An O atom (bonded to 1 In, 1 Ga and 2 Zn; to 1 In and 3 Zn without the defect; 1.83 Å from the defect) at an O vacancy (charge 0; the missing O was bonded to 1 In, 1 Ga and 1 Zn; nearest metals In at 1.7 Å, Zn at 2.0 Å, Ga at 2.1 Å, Zn at 2.8 Å and Ga at 3.1 Å) in a-InGaZnO4 obtained at a quenching rate of 3 K ps⁻¹ was studied in DFT (r2SCAN) (remark: such values missed their lab check; a learned potential made the glass; it may ionize in a larger cell), where its ¹⁷O quadrupole coupling constant (C_Q) equals -2.75 MHz and its electric-field-gradient (EFG) asymmetry η equals 0.70.